According to r2SCAN+rVV10, an orthorhombic YF3(101)/cubic Si(111) junction has a smallest cross-interface atomic separation of 1.75 Å.

At the DFT-r2SCAN level, MnCoAl (I4mm) shows a ρ_calc of 6.06 g/cm³, an energy relative to the most stable decomposition products of 29 meV/atom, a cohesion energy of 4.21 eV/atom and a N(EF) of 0.18 per eV per atom.

According to r2SCAN+rVV10, Pm-3m Pd3Sn(111) on R-3m B13C2(0001) has a separation work of 3.62 J m-2, a smallest cross-interface atomic separation of 2.11 Å and a work function difference (Pd3Sn minus B13C2) of -0.550 eV.

At the r2SCAN+rVV10 with HSE06 band edges level, the bcc Nb(100)/tetragonal NdOBr(001) interface (remark: this method failed a lab check: a barrier's change between two metals on one substrate; 4f levels left out) shows an n-type Schottky barrier height of 1.22 eV and a p-type Schottky barrier height of 4.27 eV.

According to r2SCAN+rVV10, Fm-3m LuS(100) on F-43m SiC(100) has a smallest cross-interface atomic separation of 2.14 Å.

At the DFT-r2SCAN level, the Na/AlSb(001) contact shows an interfacial energy γ of -0.868 J m-2.

At the r2SCAN+rVV10 with HSE06 band edges level, rhombohedral Sb2Te2Se(0001) covered by cubic GeTe(100), coincidence cell 2 shows a valence-band offset (GeTe minus Sb2Te2Se) of 0.403 eV and a conduction-band offset (GeTe minus Sb2Te2Se) of 0.478 eV.

According to r2SCAN+rVV10 with HSE06 band edges, orthorhombic NaAlF4(010) covered by rosiaite-type PbSb2O6(10-11), coincidence cell 2 has a valence-band offset (PbSb2O6 minus NaAlF4) of 3.56 eV and a conduction-band offset (PbSb2O6 minus NaAlF4) of -2.52 eV.

At the r2SCAN+rVV10 with HSE06 band edges level, Pm-3m PrHg(100) on P-4m2 InGaAs2(001) [zincblende (100)] (remark: this method failed a lab check: a barrier's change between two metals on one substrate; 4f levels left out) shows an n-type Schottky barrier height of -0.273 eV and a p-type Schottky barrier height of 0.832 eV.

At the r2SCAN+rVV10 with HSE06 band edges level, hexagonal SrP(10-10) covered by cubic BaO(100) shows a valence-band offset (BaO minus SrP) of -2.45 eV and a conduction-band offset (BaO minus SrP) of -0.360 eV.

At the r2SCAN+rVV10 level, a TiSi2(010) (Cmcm)/cubic CsHgF3(100) junction (remark: this method failed a lab check: work of separation) shows a separation work of 3.28 J m-2.

At the r2SCAN+rVV10 level, a tetragonal Tb2O2Te(101)/orthorhombic P(010) junction shows a separation work of 0.571 J m-2, a smallest cross-interface atomic separation of 3.04 Å and an interfacial dipole of -1.18 eV.

At the r2SCAN with hybrid band edges level, amorphous LaTaO4 on 4H-SiC (remark: a learned potential made the glass) shows a hole injection barrier of 2.20 eV.

At the r2SCAN+rVV10 level, an orthorhombic CrB(010)/rhombohedral CuGaO2(01-12) junction (remark: this method failed a lab check: work of separation) shows a separation work of 2.31 J m-2.

At the r2SCAN+rVV10 level, a BiTeCl/In2Se3-oct van der Waals heterostructure shows an interlayer binding energy per unit area of 10.2 meV/Å², an interlayer separation of 3.35 Å and an interfacial dipole of -0.0466 eV.

At the r2SCAN+rVV10 level, a tetragonal AlInP2(100) [zincblende (110)]/tetragonal Cs2HgO2(101) junction, coincidence cell 4 shows a separation work of 0.356 J m-2, a smallest cross-interface atomic separation of 2.08 Å and an interfacial dipole of 1.93 eV.